Calculated properties

orthorhombic K2AuSb in No. 63 / AMSET without the carriers' screening of phonons (r2SCAN's bands fitted to HSE06's, with spin-orbit coupling) / relative contribution of polar optical phonons to electron scattering in the pure crystal at 600 K: 97 % / best-to-worst-axis S²σ ratio at 600 K from AMSET, at the electron concentration that maximizes the best-axis S²σ: 44.6 / (S²σ)_max along the best-performing axis (n-type, T = 600 K, AMSET): 14.0 μW/(cm K²) / σ (AMSET, n_e = 10¹⁹ cm⁻³, T = 600 K): 27 S/cm / AMSET carrier mobility at an n-type doping level of 10¹⁹ cm⁻³ and T = 600 K: 17 cm2/V·s